| formula | case | functional | remark | computed undoped host band gap [eV] |
|---|---|---|---|---|
| In2O3 (cubic, Ia-3) with a substitutional As content of 9.5×10²⁰/cm³ (3.12% of In lattice sites) | periodic array of neutral dopants, site beside 6 O, at the undoped r2SCAN lattice, site symmetry 1, no spin-orbit coupling | LAK on r2SCAN geometries | not checked against measurements | 1.913 |
| InGaZnO4 (R3m) containing 3.1×10²¹ cm⁻³ of Pb_In defects (25% of In sites) | crystal with Ga and Zn in separate layers, periodic array of neutral dopants, at the undoped r2SCAN lattice, no spin-orbit coupling | LAK on r2SCAN geometries | not checked against measurements | 1.981 |
| Fd-3m diamond doped to a level of 2.8×10²¹/cm³ by replacing 1.56% of its C with Al | periodic array of neutral dopants, at the undoped r2SCAN lattice, no spin-orbit coupling | HSE06 on r2SCAN geometries | not checked against measurements | 5.295 |
| BAs (F-43m) at 6.25% Si occupancy of the As site (2.3×10²¹ Si atoms per cm³) | periodic array of neutral dopants, at the undoped r2SCAN lattice, no spin-orbit coupling | r2SCAN | not checked against measurements | 1.364 |